DFT results

Task: estimate the PET-OMat-S (machine-learned potential) result for a neutral Mg vacancy in Li2MgSi (F-43m) (64-atom cell, from the pure elements).
Answer: defect formation energy -0.73 eV

Q: What does r2SCAN meta-GGA give for a (0 1 0)-oriented surface of Y₆PSe₃S₂ (C2/m) (5.9-Å-thick slab)?
A: The work function is 2.50 eV.

Q: What does PBEsol+SOC give for the (110) surface of RhCoZnAl (F-43m) (4.1 Å film)?
A: The density of states within about 0.2 eV of the Fermi level is 1.315 states/eV per atom, the largest spin moment on one atom is 1.238 μB and the largest orbital moment on one atom, in size is 0.159 μB.

Q: What does TM give for I substituting for Se (next to 2 Cd and 2 Mg) in MgCd2SeTe2 (P1) (1 in 6) (remark: doubtful: it includes the strain energy of another functional's geometry)?
A: The substitution energy is 1.31 eV.

Task: estimate the r2SCAN meta-GGA result for MgMn₂SnO₆ (R3).
Answer: lattice constant a 5.153 Å and lattice constant c 14.00 Å

Q: What does DFT (PBEsol) give for neutral Oᵢ in Ca₂La₄As₃N₂ (I4/mmm) (33-atom simulation cell)?
A: The density of states within about 0.4 eV of the Fermi level is 0.143 states/eV per atom.

Task: estimate the DFT (PBEsol) result for La2InGa (Fm-3m).
Answer: bulk modulus 56 GPa

Task: estimate the HSE06 hybrid DFT result for Fe substituting for Ga in Ni2GaO4 (I41/amd) (1 in 4).
Answer: density of states within about 0.4 eV of the Fermi level 0.209 states/eV per atom, spin polarisation near the Fermi level 100 %, net spin moment of the cell 17 μB and largest spin moment on one atom 3.985 μB

Task: estimate the r2SCAN+rVV10 result for Sr substituting for La in LaVNiP2 (I-4m2) (1 in 5).
Answer: substitution energy 0.69 eV

Q: What does HISS give for neutral V(Cr) (site 2 of 4) in Zr₃Cr₈Al (P3m1) (36-atom simulation cell)?
A: The density of states within about 0.4 eV of the Fermi level is 0.638 states/eV per atom.

Task: estimate the rMS-RPBEl result for Mo(Sc) in ScZrN₂ (P4/mmm) (1/8 substitution).
Answer: density of states within about 0.4 eV of the Fermi level 0.263 states/eV per atom

Task: estimate the DFT (PBEsol) result for neutral V(Sn) (6-fold site) in LaIr₆Sn₄ (P6̄m2) (33-atom supercell, elemental reference states).
Answer: defect formation energy 3.39 eV